First-principles data

Cs2TeCl4Br2 (I4/mmm)
functional: r2SCAN
effective mass of electrons: 0.59 m_e